First-principles data

The neutral point defect V_{P} (site 3 of 3) in In5P3AsSb in Cm (vs. pure elements, 30 atoms/cell) was studied in PET-OMAD-S (machine-learned potential), where its E_form equals 2.25 eV.